Simulation summary

Compound & Space group & Functional & Magnetic moment [μB/atom] \\
\hline
Mn5O8 & Pmn2_1, #31 & r2SCAN+U & 0.7 \\
Rh2TiIn & I4/mmm, #139 & r2SCAN & 0.0 \\
BaAg2O2 & I4_1/amd, #141 & r2SCAN+rVV10 & 0.0 \\
KGe4Nb16Te16 & P4/m, #83 & r2SCAN+rVV10 & 0.0 \\
W3TeSe5 & P-62m, #189 & r2SCAN+rVV10 & 0.0 \\
Sc2CSe & Fd-3m, #227 & r2SCAN & 0.0 \\
CdBe4Te5 & I-4m2 & r2SCAN & 0.0 \\
Sr2Pt2Al & C2/c, #15 & r2SCAN & 0.0 \\
AlMoO4 & C2/m, #12 & r2SCAN & 0.0 \\
Sc3AsTe & Pnma, #62 & r2SCAN & 0.0 \\
Fe4AlSi & P3m1, #156 & r2SCAN & 1.4 \\
Ti2ZnN & Cmcm & r2SCAN & 0.0 \\